With LAK on r²SCAN geometries, we obtain for a Zn atom (bonded to 5 O at 2.00 to 2.20 Å) in amorphous InZnO_x (In/Zn = 2/1) (pristine structure from quench run 7) (remark: such values missed their lab check; a learned potential made the glass) a quadrupole coupling C_Q of ⁶⁷Zn of -12.9 MHz.